First-principles data

## Mo13 Ti3 [Amm2], molybdenum-site vanadium (site 6 of 7), 1 in 26
r²SCAN results
substitution energy: -0.02 eV

## Al2O3 [Pbcn], As substituting for Al, 1 in 16
r2SCAN+rVV10 results
remark: doubtful: it includes the strain energy of another functional's geometry
substitution energy: 7.16 eV

## Co1 Fe2 O9 Sr3 [P-3m1], Ca_{Sr} center (site 2 of 2), 1 in 9
HSE results
remark: doubtful: it includes the strain energy of another functional's geometry
substitution energy: 0.06 eV

## Ag2 Al2 S1 Te3 [C2], Br_{S} center, 1 in 4
GGA-PBEsol results
substitution energy: 1.60 eV